- InAlO3 [Cm], -3% (001) biaxial strain: GW (G0W0 from PBE) computed lowest direct bandgap 3.545 eV
- Ga7AlP8 [P3m1]: HSE06@PBE computed lowest direct bandgap 2.233 eV